DFT results

| Formula | System | Theory | Remark | W 4f7/2 binding energy (referenced to the Fermi level, calibrated to one measured line) [eV] | W 4f7/2 binding energy shift relative to the substrate peak [eV] | W 4f7/2 initial-state shift vs. the substrate line [eV] | W 4f7/2 core-level shift from the substrate line (final-state part only) [eV] |
|---|---|---|---|---|---|---|---|
| pristine W(110) | surface W atom (bonded to 10 W, and to B and Cl of the adsorbate; level with the adsorbate-free surface's top heavy atom; one of 2 alike) beside the adsorbed product of the step BCl3 → BCl2* + Cl*, surface coverage 0.88 nm⁻² | r²SCAN ΔSCF on r²SCAN+rVV10 geometries | its lab check passed, but had no case like this; the product may have lower forms | 31.26 | -0.13 | 0.02 | -0.15 |